DFT results

hydroxylated (101) surface of α-cristobalite SiO$_{2}$, 4.9 OH nm⁻², all single silanols, reaction O-H* + HfCl4 → O-HfCl3* + HCl (first ligand exchange), 1.63 nm² surface cell by rev-vdW-DF2//r²SCAN+rVV10 (remark: not checked against measurements) -> adsorption energy of the reactant before it reacts (negative values mean binding) -0.92 eV, reaction energy after desorption of the gaseous product, relative to the separated reactants -0.51 eV
Si(100)-(2×1), with one F on each dimer atom, etch step (*Si)SiF3 + H(g) → *Si• + SiHF3(g) (H• breaking the last Si-Si back bond; once the site has reacted with 2 F2), 1.18 nm² cell by RPBE//r²SCAN+rVV10 (remark: not checked against measurements) -> ΔE$_{ads}$ before reaction (negative if bound) 0.05 eV, ΔE$_{r}$ from isolated reactants to desorbed products -2.62 eV, reaction energy to the adsorbed products, referenced to the separated reactants, excluding desorption -2.36 eV, desorption energy of the volatile product -0.26 eV
bare Ge(111), with adatoms and rest atoms (2×2), etch step NF3(g) → F (on 1 Ge) + NF2 (near the surface, with no covalent bond to it) (NF3 breaking its N-F bond), 1.66 nm² surface cell by RPBE//r²SCAN+rVV10 (remark: not checked against measurements) -> ΔE$_{ads}$ before reaction (negative if bound) 0.14 eV
Si$_{0.5}$Ge$_{0.5}$(100) 2×1 with a single Cl bonded to each dimer atom, etch step (*Ge)(*Si)SiCl2 + Cl(g) → (*Si)SiCl3 + *Ge• (Cl• breaking the Si-Ge back bond, from the Si side; once the site has reacted with 1 Cl2), 1.22 nm² surface cell by RPBE//r²SCAN+rVV10 (remark: not checked against measurements; includes the strain of a crowded layer; one random arrangement of the alloy; without the halogen atom's spin-orbit coupling) -> ΔE$_{ads}$ before reaction (negative if bound) -0.09 eV
otherwise hydrogen-covered 4H-SiC(11$\bar{2}$0), reaction SiHCl3(g) → SiCl3* + H* (dissociative adsorption; SiCl3 goes to the Si atom and H to the C atom) at two bonded surface atoms (bare Si and bare C), 1.07 nm² surface cell by rev-vdW-DF2//r²SCAN+rVV10 (remark: not checked against measurements) -> adsorption energy of the reactant before it reacts (negative values mean binding) -0.49 eV, reaction energy ΔE, separated reactants → product -2.84 eV
bare monoclinic HfO2(-111), etch step *HfBr + HBr(g) → *HfBr-Br + H (on 1 O) (HBr splitting its H-Br bond; once the site has reacted with 1 HBr), 1.31 nm² cell by r²SCAN+rVV10 (remark: not checked against measurements) -> ΔE$_{ads}$ before reaction (negative if bound) -0.78 eV
(0001) surface of β-Si$_{3}$N$_{4}$ terminated by NH$_{2}$ (6.0 nm⁻²) and NH (6.0 nm⁻²), etch step (*N)2(*NH)SiF + H2O(g) → (*N)2SiF(OH)···*NH2 (H2O adding across the Si-N back bond (to *NH); biaxially strained by -2%), 1.44 nm² surface cell by HSE06-D3(BJ)//r²SCAN+rVV10 (remark: not checked against measurements) -> ΔE$_{ads}$ prior to reaction (< 0 when bound) -0.42 eV, ΔE (separated reactants → product) 0.72 eV